DFT results

[r2SCAN+U, at the ground state's structure] monoclinic Ba6Y2Ga4O15 (P2/c): estimated energy of the trivalent cerium 5d state below the bottom of the conduction band = -0.12 eV
[r2SCAN+U, at the ground state's structure] LuYO2(O2) (Cm): estimated energy of the trivalent cerium 5d state below the bottom of the conduction band = 0.49 eV
[PBEsol, at the ground state's structure] orthorhombic KGd(CO3)2 (Pmc21): estimated energy of the trivalent cerium 5d state below the bottom of the conduction band = 0.50 eV
[r2SCAN+U, at the ground state's structure] orthorhombic La3AlO6 (Cmc21): estimated energy of the trivalent cerium 5d state below the bottom of the conduction band = 0.50 eV
[PBEsol, at the ground state's structure] monoclinic K2TlGdI6 (P21/c): estimated energy of the trivalent cerium 5d state below the bottom of the conduction band = 0.80 eV
[r2SCAN+U, at the ground state's structure] orthorhombic BaLaAlO4 (P212121): estimated energy of the trivalent cerium 5d state below the bottom of the conduction band = 0.77 eV
[PBEsol, at the ground state's structure] Sr4Al6O12Te sodalite: estimated energy of the trivalent cerium 5d state below the bottom of the conduction band = 0.17 eV
[PBEsol, at the ground state's structure] LaMgGa3O7 (Cmm2): estimated energy of the trivalent cerium 5d state below the bottom of the conduction band = -0.41 eV
[r2SCAN+U, at the ground state's structure] Sr3B2S6 (R-3c): estimated energy of the trivalent cerium 5d state below the bottom of the conduction band = 0.74 eV
[PBEsol, at the ground state's structure] Gd4O4(BO3)Cl (P21/c): estimated energy of the trivalent cerium 5d state below the bottom of the conduction band = 0.77 eV
[PBEsol, at the ground state's structure] CsGdSiS4 (P212121): estimated energy of the trivalent cerium 5d state below the bottom of the conduction band = 0.61 eV
[r2SCAN+U, at the ground state's structure] rhombohedral Ba2PbB6O12 (R-3): estimated energy of the trivalent cerium 5d state below the bottom of the conduction band = 0.80 eV
[r2SCAN+U, at the ground state's structure] trigonal Ba3Si6O9N4 (P3): estimated energy of the trivalent cerium 5d state below the bottom of the conduction band = 1.43 eV
[r2SCAN+U, at the ground state's structure] SrB2O4 (Pbcn): estimated energy of the trivalent cerium 5d state below the bottom of the conduction band = 1.01 eV
[r2SCAN+U, at the ground state's structure] orthorhombic NaGdGeO4 (Pnma): estimated energy of the trivalent cerium 5d state below the bottom of the conduction band = -0.22 eV
[r2SCAN+U, at the ground state's structure] orthorhombic CaGa2B2O7 (Cmcm): estimated energy of the trivalent cerium 5d state below the bottom of the conduction band = 0.09 eV
[r2SCAN+U, at the ground state's structure] Ba2HfO4 (I4/mmm): estimated energy of the trivalent cerium 5d state below the bottom of the conduction band = -0.02 eV
[r2SCAN+U, at the ground state's structure] GdB2O4(OH) (P21): estimated energy of the trivalent cerium 5d state below the bottom of the conduction band = 0.96 eV
[PBEsol, at the ground state's structure] GdHBrF (R-3m): estimated energy of the trivalent cerium 5d state below the bottom of the conduction band = 0.55 eV
[PBEsol, at the ground state's structure] orthorhombic gadolinium oxyorthosilicate (Gd2SiO5) (Pnma): estimated energy of the trivalent cerium 5d state below the bottom of the conduction band = 0.62 eV
[PBEsol, at the ground state's structure] orthorhombic BaGa2B2O7 (Cmcm): estimated energy of the trivalent cerium 5d state below the bottom of the conduction band = 0.21 eV
[r2SCAN+U, at the ground state's structure] rhombohedral La2MgSnO6 (R-3): estimated energy of the trivalent cerium 5d state below the bottom of the conduction band = 0.28 eV
[r2SCAN+U, at the ground state's structure] triclinic sodium calcium pyrophosphate (Na2CaP2O7) (P-1): estimated energy of the trivalent cerium 5d state below the bottom of the conduction band = 1.00 eV
[PBEsol, at the ground state's structure] monoclinic LaAg(CO3)2 (C2/c): estimated energy of the trivalent cerium 5d state below the bottom of the conduction band = 0.22 eV
[r2SCAN+U, at the ground state's structure] tetragonal La2MgO2Se2 (P-4m2): estimated energy of the trivalent cerium 5d state below the bottom of the conduction band = 0.13 eV
[PBEsol, at the ground state's structure] orthorhombic La2SiO4Se (Pbcm): estimated energy of the trivalent cerium 5d state below the bottom of the conduction band = 0.76 eV
[r2SCAN+U, at the ground state's structure] orthorhombic barium thiosilicate (Ba2SiS4) (Pnma): estimated energy of the trivalent cerium 5d state below the bottom of the conduction band = 1.20 eV
[PBEsol, at the ground state's structure] Gd3YO6 (R-3): estimated energy of the trivalent cerium 5d state below the bottom of the conduction band = -0.13 eV
[r2SCAN+U, at the ground state's structure] cubic GdAlF6 (Fm-3m): estimated energy of the trivalent cerium 5d state below the bottom of the conduction band = 1.25 eV
[r2SCAN+U, at the ground state's structure] hexagonal Ba4Ta2O9 (P63/m): estimated energy of the trivalent cerium 5d state below the bottom of the conduction band = 0.85 eV
[r2SCAN+U, at the ground state's structure] hexagonal LuAP (LuAlO3) (P63cm): estimated energy of the trivalent cerium 5d state below the bottom of the conduction band = -0.05 eV
[r2SCAN+U, at the ground state's structure] triclinic Y2SiO4(CO3) (P-1): estimated energy of the trivalent cerium 5d state below the bottom of the conduction band = 1.21 eV